Calculated properties

According to DFT (r2SCAN), As on the Si site paired with a vacant Si site in C54 titanium disilicide (Fddd, #70) (ground-state configuration along the migration path) (remark: a rival form or path lies close; not checked against measurements) has a V_rel of 1.5 Å^3.
According to r2SCAN+rVV10, polar orthorhombic (Pca21) Hf0.5Zr0.5O2 with Al on 12.5% of the cation sites and compensating vacancies on 3.12% of the O sites (stress-free, Hf14Zr14Al4O62 SQS supercell, one configuration) (remark: not checked against measurements; the polar phase is strongly distorted; a more distorted form of the stress-free polar phase is lower) has a computed Eg (counting any defect levels) of 3.8 eV.
According to r2SCAN with HSE06 band edges + a hydrogenic model with r2SCAN's band mass, H on O's site in wurtzite ZnO (P63mc) (in the growth that favours it most, with chemical potentials relative to the elements of -0.71 eV for H and -3.28 eV for O) (remark: not checked against measurements) has a formation energy at the VBM for charge state 0 of 1.62 eV.
According to r2SCAN+rVV10, SiBr4 on OH/H-terminated Si(100)-(2×1), one of each per dimer, with the OH groups all on one side of the dimer row (molecular adsorbate, areal density 0.85 nm⁻²) (remark: not checked against measurements) has an adsorption energy (negative if bound) of -0.46 eV.
According to r2SCAN with semicore states, an O atom (bonded to 1 Ga and 2 Zn at 1.80 to 2.01 Å) in InGaZnO4 in a low-density amorphous state at 4.75 g/cm³ (non-defective cell, melt-quench realization 6) (remark: such values missed their lab check; a learned potential made the glass) has a C_Q (e²qQ/h) of ¹⁷O of 4.03 MHz.
According to harmonic transition-state theory on rev-vdW-DF2, the bond-breaking step HCOOH* → COOH* + H* on fluorine-precovered iridium (111), 11.6 F nm⁻² (1.03 nm² of surface per periodic cell) (remark: this method missed its lab check on clean surfaces' barriers; any barrier to entering the layer is left out) has a log10(reaction probability per collision from the gas) at 300 °C, site blocking by the layer ignored of 0.0.
According to r2SCAN+rVV10, an O atom (in C4H10AlO; bonded to C and Al, and to Ru of the surface) of reacted AlMe2(OiPr) (split into C4H10AlO (on Ru) and CH4 (with H from the slab, with no bond to the surface)) on H-covered Ru(0001) (θ = 1 ML, fcc sites) (surface coverage 0.99 nm⁻²) (remark: other products may be lower) has an O-C bond distance of 1.43 Å, an O-Al bond distance of 1.74 Å, a bond length between adsorbate O and surface Ru of 2.31 Å and a vertical distance above the highest heavy atom of the adsorbate-free surface of 2.3 Å.
According to hybrid DFT (HSE06), the oxygen vacancy after N addition in the near-interface region of Al2O3 (amorphous) on In2O3(001) (bixbyite) (depth in a-Al2O3 = 1.2 Å, relative to interface 1) (remark: one site in one model; a metastable level; this method missed its lab check) has a +2/+1 thermodynamic transition level with respect to the VBM of bixbyite In2O3 of 2.17 eV and a +1/0 thermodynamic transition level with respect to the VBM of bixbyite In2O3 of 1.85 eV.
At the PW6B95-D3(BJ)//ωB97X-D3(BJ) level, an intermediate of the gas-phase ligand exchange TaF5 + AlH3 → TaHF4 + AlH2F (singlet, with both the old and the new bonds) (remark: not checked against measurements) shows an enthalpy change from the free reactants at 298 K of -129.7 kJ/mol.
At the HSE06 on r2SCAN geometries level, an O atom (bonded to 1 In and 4 Zn at 1.96 to 2.44 Å) in amorphous In-Zn mixed oxide with a molar In-to-Zn ratio of 1:3 (non-defective cell, melt-quench realization 2) (remark: such values missed their lab check; a learned potential made the glass) shows a C_Q (e²qQ/h) of ¹⁷O of -2.06 MHz.
At the harmonic transition-state theory on r2SCAN+rVV10//rev-vdW-DF2 level, the ligand-dissociation step Mo(N(CH3)2)* ⟶ Mo* + N(CH3)2* at the Mo(111) surface (remark: the same calculation in rev-vdW-DF2 missed its lab check on barriers) shows a log10 of the rate constant of the forward reaction in s⁻¹ at 200 °C of 1.8, a log10 of the rate constant of the forward reaction in s⁻¹ at 300 °C of 3.7, a log10 of the rate constant of the forward reaction in s⁻¹ at 400 °C of 5.1 and a log₁₀(k_−1/s⁻¹), reverse step, per site with θ = 1 for each reacting adsorbate, T = 300 °C of 5.2.
At the r2SCAN+rVV10//rev-vdW-DF2 level, the 1:1 reaction of gaseous Mo(PF3)6 and Si2H6 yielding solid MoSi2 plus 6 PF3 and 3 H2 in the gas phase (remark: this method missed its lab check, putting depositions too far uphill) shows a reaction energy (electronic) of 2.40 eV, a Gibbs free energy of reaction at 200 °C and 1 bar partial pressure of each gas of -2.94 eV, a Gibbs free energy of reaction at 300 °C and 1 bar partial pressure of each gas of -3.94 eV and a Gibbs free energy of reaction at 400 °C and 1 bar partial pressure of each gas of -4.93 eV.
According to r2SCAN+rVV10, a surface Mg atom (bonded to 5 O, and to O of the adsorbate; 0.1 Å above the adsorbate-free surface's top heavy atom; one of 2 alike) beside intact adsorbed acetylacetone (enol) on bare MgO(100) surface (surface coverage 0.71 nm⁻²) (remark: at best metastable, as a reacted form is lower) has a shortest Mg–O bond length of 2.10 Å, a maximum bond distance r_max(Mg–O) of 2.17 Å and a d(Mg–O_ads) of 2.24 Å.
According to HSE06 ΔSCF on r2SCAN+rVV10 geometries, an O atom (bonded to C, and to Hf of the surface) of intact adsorbed CF3COOH on hydroxylated monoclinic HfO2(-111) surface (2.3 terminal OH/nm², 2.3 bridging OH/nm²) (surface coverage 0.76 nm⁻²) (remark: not checked against measurements; at best metastable, as a reacted form is lower; a bond of the surface opens) has an O 1s BE shift (reference: O attached to C in CF3COOH vapor) of -3.20 eV.
According to LAK on r2SCAN geometries, an O atom (bonded to 2 In and 1 Zn at 2.02 to 2.14 Å) in amorphous In-Ga-Zn oxide (In:Ga:Zn = 4:2:3) (defect-free, quenched sample 2) (remark: such values missed their lab check; a learned potential made the glass) has a C_Q (e²qQ/h) of ¹⁷O of 2.78 MHz.
According to transition-state theory on r2SCAN+rVV10, MoCl5 adsorbed on a full inhibitor layer of butylsilane (bound by SiH3(nBu) + H* → SiC4H11* + H2; 2.7 per nm²) on amorphous Al2O3 with 7.2 OH per nm² (1.11 nm² cell) (remark: not checked against measurements; one patch of a glass that a learned potential made; the slab has a lower form; with estimated vibrations) has an Arrhenius activation energy of molecular desorption at 400 °C of 0.95 eV, a log10(A_des / s⁻¹) for molecular desorption at 400 °C of 18.6, a log10 of the molecular desorption rate constant in s⁻¹ at 250 °C of 9.4, a log10 of the molecular desorption rate constant in s⁻¹ at 400 °C of 11.4 and a log10 of the molecular desorption rate constant in s⁻¹ at 550 °C of 12.7.
According to RPBE, Nb on the Ni site in MnP-type nickel monosilicide (Pnma, #62) (remark: not checked against measurements) has a lowest eigenvalue of the elastic dipole tensor (positive for lattice expansion) of 9.0 eV, an intermediate principal elastic dipole component (sign convention: positive = expansive) of 10.5 eV and a maximum eigenvalue of the elastic dipole tensor Pij (positive = expansive) of 14.4 eV.
At the DFT (LDA) level, monoclinic (P21/c) ZrO2 with La on 6.25% of the cation sites, Ce on 3.12% of the cation sites and compensating vacancies on 1.56% of the O sites (stress-free, one quasi-random Zr29La2CeO63 cell) (remark: not checked against measurements) shows a shortest cell edge in the pseudocubic setting of 5.119 Å, a bpc (apc ≤ bpc ≤ cpc) of 5.223 Å and a longest edge of the pseudocubic cell of 5.245 Å.
According to a collision-limit estimate on ωB97M-V//PBE0-D3(BJ), the gas-phase reaction Rh(EtCp)(cod) → Rh(EtCp) + cod (cod: 1,5-cyclooctadiene) (remark: not checked against measurements; unsure, as CCSD(T) disagrees) has a maximum possible log10 k∞ at 200 °C, k∞ in s⁻¹ of -15.5, a maximum possible log10 k∞ at 300 °C, k∞ in s⁻¹ of -9.0 and a maximum possible log10 k∞ at 400 °C, k∞ in s⁻¹ of -4.4.
At the BEEF-vdW on rescaled rev-vdW-DF2 geometries level, Hf-substituted Al3Ti(110) (Al-terminated, one Al → Hf, site depth 4.0 Å) (remark: the same calculation in rev-vdW-DF2 missed its lab check on pure metals) shows a substitution energy E_sub (Hf on the Al site, elemental solid reference states) of 0.53 eV.
According to DFT (r2SCAN), B on the Si site paired with interstitial H in α-quartz silicon(IV) oxide (net magnetization 1 μB (q = -1), 0 μB (q = -2)) (remark: one charge is never the lowest (negative U); it has rearranged away from the named sites; the pair isn't bound at some charges; such values missed their lab check) has an E(q = -1, Req of q = -2) − E(q = -1, Req of q = -1) of 2.41 eV and an E(q = -2, Req of q = -1) − E(q = -2, Req of q = -2) of 2.71 eV.
According to r2SCAN+rVV10, polar orthorhombic (Pca21) ZrO2 with Mg on 3.12% of the cation sites and compensating vacancies on 1.56% of the O sites (Zr31MgO63 SQS (one configuration), (001) film strained biaxially by -2%, collective polarization reversal, o-t-o path) (remark: this method missed its lab check; real films switch at far lower fields) has an intrinsic coercive field from the maximum slope of the switching path, forward of 8.9 MV/cm and an intrinsic coercive field from the maximum slope of the switching path, backward of 7.4 MV/cm.
At the LAK on r2SCAN geometries level, 4H-SiC (space group P6₃mc) in which Ge replaces 6.25% of the Si atoms (3.0×10²¹ cm⁻³) (neutral dopant in a periodic supercell, hexagonal site with 4 C neighbors, undoped r2SCAN lattice parameters, 3m site symmetry, without SOC) (remark: the same calculation in HSE06 missed its lab check; another form is close in energy, and other methods may prefer it; other states lie between the host-like edges) shows a computed shift in bandgap energy from the undoped to the doped crystal (host-like band edges) of 0.030 eV.
At the optB88-vdW//rev-vdW-DF2 level, the Ni(C2H5)Cl + H → NiCl + C2H6 reaction with all species adsorbed on Al/Ni-terminated NiAl(110) (remark: the same calculation in rev-vdW-DF2 missed its lab check; the saddle is only one stage's, and another may be higher; DFT didn't follow the whole path) shows an Ea relative to separately adsorbed reactants of 0.35 eV.